* MgGeN2 (P3m1, no. 156), (11-20) surface plane, 8.0 Å film: HSE06@PBE E_vac − E_VBM 5.8 eV
* ordered Ga0.5Al0.5P (R3m, no. 160), (11-20) surface plane, 5.8 Å film: RPBE E_vac − E_VBM 5.5 eV
* Cd2ZnSeTe2 (Imm2), (010) surface, 10.9 Å film: PBEsol E_vac − E_VBM 5.1 eV
* Sb2S2BrI, Se substituting for I in a sheet, 25% Se: PBEsol (remark: doubtful) E_vac − E_VBM 5.4 eV
* cubic Cs3AlF6, (110) surface plane, 13.0 Å film: PBEsol E_vac − E_VBM 6.5 eV
* Mg2ZnO3 (Immm, no. 71), (001) surface plane, 9.1 Å film: PW91 E_vac − E_VBM 4.1 eV
* B3 AlP, (110) surface plane, 7.8 Å film: PBE E_vac − E_VBM 5.8 eV
* ordered Si0.5Sn0.5 (P-6m2, no. 187), (0001) surface plane, 20.9 Å film, hydrogen-capped: r2SCAN E_vac − E_VBM 4.4 eV
* ordered InTe0.25S0.25Se0.5 (Cm, no. 8), freestanding sheet, 1 layer: PBE+D3(BJ) (remark: doubtful) E_vac − E_VBM 5.8 eV
* AgGaTe2 (I-42d), (110) surface, 8.9 Å film: LDA E_vac − E_VBM 5.4 eV
* GeP (C2/m, no. 12), freestanding sheet, 2 layers: PBE+rVV10L (remark: doubtful: the k-mesh, or the interpolation on it, may be too coarse) E_vac − E_VBM 5.0 eV
* BeZnO2 (I-42d, no. 122), (110) surface plane, 7.6 Å film: HSE06@PBE E_vac − E_VBM 7.7 eV
* SnGePI, freestanding sheet: PBE E_vac − E_VBM 5.1 eV
* B2PSb (P3m1, no. 156), (11-20) surface plane, 3.5 Å film: PBEsol E_vac − E_VBM 5.2 eV
* HfSnS4 (P21), (100) surface, 12.4 Å film: PBEsol E_vac − E_VBM 6.5 eV
* monoclinic ZrO2 (P21/c, no. 14), (010) surface plane, 10.4 Å film: PBEsol E_vac − E_VBM 3.6 eV